amorphous InGaZnO4 generated with a cooling rate of 270 K/ps, O atom (neighbours Ga at 1.87 Å (which has 4 O), Zn at 1.95 Å (4 O), Zn at 1.95 Å (3 O), Zn at 2.22 Å (5 O); 3.2 Å from the defect) at an O vacancy (charge +1; the missing O was bonded to 1 In and 2 Zn; nearest metals Zn at 1.9 Å, Zn at 2.0 Å, In at 2.7 Å, Ga at 3.6 Å and Zn at 3.6 Å)
functional: r2SCAN
remark: a learned potential made the glass; this form is never the stable one in HSE06
net s spin on the atom (in its PAW sphere): 0.004 electrons
net p spin on the atom (in its PAW sphere): 0.023 electrons

amorphous In-Ga-Zn oxide (In:Ga:Zn = 1:3:2), In atom (neighbours O at 2.04, 2.08, 2.08 and 2.14 Å; H at 2.17 Å; nearest metal Ga at 3.10 Å; 2.17 Å from the defect) at interstitial H (charge 0; as H on metal; nearest metals Zn at 1.6 Å, In at 2.2 Å, Ga at 2.5 Å, Ga at 3.1 Å and Ga at 3.2 Å)
functional: LAK on r2SCAN geometries
remark: a learned potential made the glass; the structure isn't a minimum in HSE06; this form is never the stable one in HSE06
net s spin on the atom (in its PAW sphere): -0.002 electrons
net p spin on the atom (in its PAW sphere): -0.002 electrons
net d spin on the atom (in its PAW sphere): 0.001 electrons

amorphous InGaZnO_x (In/Ga/Zn molar ratio 2/3/1), Zn atom (neighbours O at 1.96, 2.00, 2.04 and 2.06 Å; nearest metal In at 2.77 Å; 1.62 Å from the defect) at an O vacancy (charge +1; the missing O was bonded to 2 In, 1 Ga and 1 Zn; nearest metals Zn at 1.6 Å, In at 1.9 Å, In at 2.4 Å, Ga at 2.6 Å and Ga at 3.7 Å)
functional: HSE06 on r2SCAN geometries
remark: a learned potential made the glass; it may ionize in a larger cell; this form is never the stable one in HSE06
net s spin on the atom (in its PAW sphere): 0.011 electrons
net p spin on the atom (in its PAW sphere): 0.010 electrons
net d spin on the atom (in its PAW sphere): 0.012 electrons

amorphous Ga-Zn oxide (Ga:Zn = 2:1), Ga atom (neighbours O at 1.83, 1.83, 1.84 and 1.88 Å; nearest metal Zn at 2.84 Å; 1.45 Å from the defect) at an O vacancy (charge +1; the missing O was bonded to 3 Ga; nearest metals Ga at 1.5 Å, Ga at 2.2 Å, Ga at 2.6 Å, Zn at 3.3 Å and Ga at 3.3 Å)
functional: HSE06 on r2SCAN geometries
remark: a learned potential made the glass; this form is never the stable one in HSE06
net s spin on the atom (in its PAW sphere): 0.002 electrons
net p spin on the atom (in its PAW sphere): 0.005 electrons
net d spin on the atom (in its PAW sphere): 0.002 electrons

amorphous InGaZnO_x (In/Ga/Zn molar ratio 2/1/3), Zn atom (neighbours O at 1.89, 1.96 and 1.98 Å; nearest metal In at 2.77 Å; 1.91 Å from the defect) with the most spin in its sphere at an O vacancy (charge +1; the missing O was bonded to 3 In and 1 Zn; nearest metals Zn at 1.9 Å, In at 2.1 Å, In at 2.6 Å, In at 2.6 Å and In at 3.2 Å)
functional: HSE06 on r2SCAN geometries
remark: a learned potential made the glass; it may ionize in a larger cell; this form is never the stable one in HSE06
net s spin on the atom (in its PAW sphere): 0.067 electrons
net p spin on the atom (in its PAW sphere): 0.063 electrons
net d spin on the atom (in its PAW sphere): 0.006 electrons

amorphous In-Ga oxide (In:Ga = 1:5), H atom (neighbours Ga at 1.57 Å (which has 3 O), In at 2.10 Å (5 O); nearest O at 2.56 and 2.56 Å) at an O vacancy holding one H (charge 0; as H on metal; the missing O was bonded to 1 In and 2 Ga; nearest metals Ga at 1.8 Å, In at 2.1 Å, Ga at 2.7 Å, Ga at 3.5 Å and Ga at 3.6 Å)
functional: r2SCAN
remark: a learned potential made the glass; it may ionize in a larger cell; this form is never the stable one in HSE06
net s spin on the atom (in its PAW sphere): 0.004 electrons

amorphous InGaO_x (In/Ga = 1/1), In atom (neighbours O at 2.05, 2.08, 2.14, 2.15 and 2.44 Å; nearest metal In at 3.19 Å; 3.5 Å from the defect) at an O vacancy (charge +1; the missing O was bonded to 1 In and 2 Ga; nearest metals Ga at 1.7 Å, Ga at 2.0 Å, In at 2.3 Å, In at 3.5 Å and In at 3.5 Å)
functional: LAK on r2SCAN geometries
remark: a learned potential made the glass; this form is never the stable one in HSE06
net s spin on the atom (in its PAW sphere): 0.002 electrons
net p spin on the atom (in its PAW sphere): 0.001 electrons
net d spin on the atom (in its PAW sphere): 0.000 electrons

amorphous GaZnO_x (Ga/Zn = 1/5), Zn atom (neighbours O at 1.92, 2.01, 2.04 and 2.05 Å; nearest metal Ga at 2.81 Å; 2.71 Å from the defect) at an O vacancy holding one H (charge 0; as H on metal; the missing O was bonded to 1 Ga and 2 Zn; nearest metals Zn at 1.8 Å, Zn at 2.1 Å, Zn at 2.7 Å, Zn at 2.8 Å and Ga at 2.8 Å)
functional: r2SCAN
remark: a learned potential made the glass; the structure isn't a minimum in HSE06; this form is never the stable one in HSE06
net s spin on the atom (in its PAW sphere): 0.002 electrons
net p spin on the atom (in its PAW sphere): 0.001 electrons
net d spin on the atom (in its PAW sphere): 0.003 electrons

amorphous In-Zn oxide (In:Zn = 1:2), O atom (neighbours Zn at 2.00 Å (which has 4 O), Zn at 2.07 Å (4 O), In at 2.13 Å (3 O), In at 2.22 Å (5 O); 5.96 Å from the defect) at an O vacancy holding one H (charge 0; as H on metal; the missing O was bonded to 4 Zn; nearest metals Zn at 1.7 Å, Zn at 1.8 Å, Zn at 2.3 Å, Zn at 3.2 Å and Zn at 3.4 Å)
functional: HSE06 on r2SCAN geometries
remark: a learned potential made the glass; this form is never the stable one in HSE06
net s spin on the atom (in its PAW sphere): 0.006 electrons
net p spin on the atom (in its PAW sphere): 0.062 electrons

amorphous In-Ga-Zn oxide (In:Ga:Zn = 1:1:2), In atom (neighbours O at 2.05, 2.12, 2.19, 2.22, 2.26 and 2.35 Å; nearest metal Zn at 3.02 Å; 4.73 Å from the defect) at an O vacancy (charge +1; the missing O was bonded to 2 In and 2 Zn; nearest metals Zn at 1.9 Å, In at 2.0 Å, In at 2.5 Å, Zn at 3.0 Å and Ga at 3.4 Å)
functional: HSE06 on r2SCAN geometries
remark: a learned potential made the glass; this form is never the stable one in HSE06
net s spin on the atom (in its PAW sphere): 0.003 electrons
net p spin on the atom (in its PAW sphere): 0.002 electrons
net d spin on the atom (in its PAW sphere): 0.001 electrons

amorphous In-Ga-Zn oxide (In:Ga:Zn = 1:2:1), In atom (neighbours O at 2.10, 2.10, 2.15, 2.29 and 2.52 Å; nearest metal Ga at 2.90 Å; 4.45 Å from the defect) at an O vacancy holding one H (charge 0; as H on metal; the missing O was bonded to 1 In, 1 Ga and 1 Zn; nearest metals In at 2.0 Å, Zn at 2.1 Å, Ga at 2.5 Å, Ga at 3.2 Å and Zn at 3.5 Å)
functional: LAK on r2SCAN geometries
remark: a learned potential made the glass; this form is never the stable one in HSE06
net s spin on the atom (in its PAW sphere): 0.043 electrons
net p spin on the atom (in its PAW sphere): 0.050 electrons
net d spin on the atom (in its PAW sphere): 0.012 electrons

amorphous GaZnO_x (Ga/Zn = 5/1), H atom (neighbours Ga at 2.02 Å (which has 4 O); nearest O at 1.88 and 2.27 Å) with the most spin in its sphere at interstitial H (charge 0; as H on metal; nearest metals Ga at 2.0 Å, Ga at 2.4 Å, Ga at 2.9 Å, Ga at 3.0 Å and Ga at 3.0 Å)
functional: HSE06 on r2SCAN geometries
remark: a learned potential made the glass; this form is never the stable one in HSE06
net s spin on the atom (in its PAW sphere): 0.301 electrons

amorphous InGaZnO_x (In/Ga/Zn molar ratio 3/1/2), In atom (neighbours O at 2.03, 2.08, 2.16, 2.19 and 2.21 Å; nearest metal Zn at 3.13 Å; 2.21 Å from the defect) at an O vacancy (charge +1; the missing O was bonded to 2 In, 1 Ga and 1 Zn; nearest metals Ga at 1.8 Å, In at 2.2 Å, In at 2.6 Å, Zn at 2.7 Å and Ga at 3.7 Å)
functional: r2SCAN
remark: a learned potential made the glass; it may ionize in a larger cell; this form is never the stable one in HSE06
net s spin on the atom (in its PAW sphere): 0.003 electrons
net p spin on the atom (in its PAW sphere): 0.003 electrons
net d spin on the atom (in its PAW sphere): 0.004 electrons

amorphous InGaZnO_x (In/Ga/Zn molar ratio 2/1/1), In atom (neighbours O at 2.11, 2.13, 2.15, 2.20 and 2.34 Å; nearest metal Ga at 2.96 Å; 2.34 Å from the defect) at an O vacancy (charge +1; the missing O was bonded to 4 In; nearest metals In at 1.9 Å, In at 2.3 Å, In at 2.5 Å, In at 2.7 Å and In at 3.6 Å)
functional: HSE06 on r2SCAN geometries
remark: a learned potential made the glass; this form is never the stable one in HSE06
net s spin on the atom (in its PAW sphere): 0.013 electrons
net p spin on the atom (in its PAW sphere): 0.014 electrons
net d spin on the atom (in its PAW sphere): 0.006 electrons

amorphous InZnO_x (In/Zn = 1/1), O atom (neighbours In at 2.05 Å (which has 4 O), Zn at 2.10 Å (4 O), Zn at 2.11 Å (4 O), In at 2.19 Å (5 O); 2.87 Å from the defect) at an O vacancy (charge +1; the missing O was bonded to 4 In; nearest metals In at 2.1 Å, In at 2.3 Å, In at 2.4 Å, In at 2.4 Å and Zn at 3.3 Å)
functional: LAK on r2SCAN geometries
remark: a learned potential made the glass; it may ionize in a larger cell; this form is never the stable one in HSE06
net s spin on the atom (in its PAW sphere): 0.004 electrons
net p spin on the atom (in its PAW sphere): 0.034 electrons

amorphous GaZnO_x (Ga/Zn = 1/2), O atom (neighbours Ga at 1.87 Å (which has 4 O), Ga at 1.89 Å (4 O), Zn at 2.01 Å (3 O); 2.61 Å from the defect) at an O vacancy (charge +1; the missing O was bonded to 4 Zn; nearest metals Zn at 1.8 Å, Zn at 2.4 Å, Zn at 2.5 Å, Zn at 2.5 Å and Ga at 3.2 Å)
functional: HSE06 on r2SCAN geometries
remark: a learned potential made the glass; this form is never the stable one in HSE06
net s spin on the atom (in its PAW sphere): 0.009 electrons
net p spin on the atom (in its PAW sphere): 0.035 electrons

amorphous GaZnO_x (Ga/Zn = 1/1), O atom (neighbours Ga at 1.83 Å (which has 3 O), Ga at 1.85 Å (4 O), Zn at 1.91 Å (4 O); 2.95 Å from the defect) at an O vacancy (charge +1; the missing O was bonded to 1 Ga and 2 Zn; nearest metals Ga at 1.8 Å, Zn at 2.1 Å, Zn at 2.2 Å, Ga at 2.9 Å and Ga at 3.3 Å)
functional: HSE06 on r2SCAN geometries
remark: a learned potential made the glass; this form is never the stable one in HSE06
net s spin on the atom (in its PAW sphere): 0.012 electrons
net p spin on the atom (in its PAW sphere): 0.045 electrons

a-Ga2O3, Ga atom (neighbours O at 1.82, 1.83 and 1.93 Å; nearest metal Ga at 2.90 Å; 2.63 Å from the defect) with the most spin in its sphere at interstitial H (charge 0; as a hydroxyl; nearest metals Ga at 2.4 Å, Ga at 2.6 Å, Ga at 2.6 Å, Ga at 3.2 Å and Ga at 3.2 Å)
functional: HSE06 on r2SCAN geometries
remark: a learned potential made the glass; this form is never the stable one in HSE06
net s spin on the atom (in its PAW sphere): 0.129 electrons
net p spin on the atom (in its PAW sphere): 0.113 electrons
net d spin on the atom (in its PAW sphere): 0.012 electrons

amorphous InGaZnO_x (In/Ga/Zn molar ratio 3/2/1), In atom (neighbours O at 2.04, 2.06, 2.07 and 2.07 Å; nearest metal Ga at 3.27 Å; 5.02 Å from the defect) at an O vacancy (charge +1; the missing O was bonded to 1 In, 1 Ga and 1 Zn; nearest metals Ga at 1.9 Å, Zn at 2.5 Å, In at 2.6 Å, In at 3.1 Å and Ga at 3.4 Å)
functional: LAK on r2SCAN geometries
remark: a learned potential made the glass; it may ionize in a larger cell; this form is never the stable one in HSE06
net s spin on the atom (in its PAW sphere): 0.005 electrons
net p spin on the atom (in its PAW sphere): 0.002 electrons
net d spin on the atom (in its PAW sphere): 0.001 electrons

amorphous InGaO_x (In/Ga = 1/2), In atom (neighbours O at 2.04, 2.10, 2.17, 2.26, 2.37 and 2.41 Å; nearest metal Ga at 2.96 Å; 5.94 Å from the defect) at an O vacancy holding one H (charge 0; as H on metal; the missing O was bonded to 2 In and 1 Ga; nearest metals Ga at 1.8 Å, In at 2.2 Å, In at 2.3 Å, Ga at 3.0 Å and Ga at 3.4 Å)
functional: HSE06 on r2SCAN geometries
remark: a learned potential made the glass; this form is never the stable one in HSE06
net s spin on the atom (in its PAW sphere): 0.002 electrons
net p spin on the atom (in its PAW sphere): 0.001 electrons
net d spin on the atom (in its PAW sphere): 0.000 electrons